layered hexagonal (held flat) AlN with Y on 8.33% of the cation sites, stress-free, one quasi-random Al44Y4N48 cell; DFT-r2SCAN (remark: not checked against measurements); lattice constant a: 3.353 Å; lattice constant c: 4.247 Å
random zinc-blende Cd0.5Mg0.5Te alloy; DFT-r2SCAN; lattice constant a: 6.511 Å; mean Cd-Te bond length: 2.839 Å; mean Mg-Te bond length: 2.800 Å